Calculated properties

Crystal; Space group; Case; Theory; Theoretical Eg [eV]
AuAsO2; P21/m; +1.6% biaxial strain in the (001) plane, other dimensions held; DD-RSH-CAM; 2.79
PtHfSSe₃; P3m1, No. 156; -; r2SCAN+D3(BJ); 0.54
GaAlSe₅; I4̄, No. 82; at p = 1.5 GPa; r2SCAN+D3(BJ)-ATM; 1.93
Ga2AlAs3; I-4m2; on the lattice of Ga2AlP3; r2SCAN0; 2.67
WGaScO₆; P3̄1c, No. 163; at the lattice parameters of ScInWO₆; AM05; 2.02
ScAgS₂; P3m1, No. 156; -; DD-RSH-CAM; 2.88
W₂SrBa₂O₉; R3̄m, No. 166; -; WC; 2.71
AgCs₂F₅; P4/mmm, No. 123; -; DFT-LDA; 0.00
ordered Cd₀.₇₅Mg₀.₂₅S₀.₇₅Te₀.₂₅; P3m1, No. 156; -; HSE06 hybrid DFT; 1.02
Ag₂InYSr₂Se₆; Cm, No. 8; -; HSE06 hybrid DFT; 1.27
NbLaSr₂O₆; I4/m, No. 87; -; DFT (PBEsol); 3.11
ordered VTa₀.₅Nb₀.₅C₂; P2/m, No. 10; -; HSE06 hybrid DFT; 0.00
B20 AlPd; -; -; HSE12s; 0.00
MgNi₂La; R3̄m, No. 166; -; vdW-DF-C09; 0.00
GaAuZr; F4̄3m, No. 216; -; MS2; 0.66
AlSeF; C2/m, No. 12; -; DD-RSH-CAM; 5.57
Ge₂Si₅C; Amm2, No. 38; -; r2SCAN meta-GGA; 0.00
ZnCdMgS₃; R3m, No. 160; under uniaxial strain of -2% in the [112̄0] direction; HSE06 hybrid DFT; 2.82
Ag₂PdLiZr₈; I4/mmm, No. 139; -; GAM; 0.00
CdPt₂YCa; C2, No. 5; -; HSE06 hybrid DFT; 0.00
Cs₂Sr₂PBi; P4mm, No. 99; -; HSE06 hybrid DFT; 1.53
Zn₂BeSTe₂; P6₃mc, No. 186; (112̄0)-plane biaxial strain: +3%, cell clamped out of plane; SCAN; 0.61
SNF; P4̄2₁c, No. 114; -; DD-r2SCANH; 6.54
Ga₆As₅Sb; P4̄m2, No. 115; at the lattice parameters of Al₆As₅Sb; r2SCAN meta-GGA; 0.56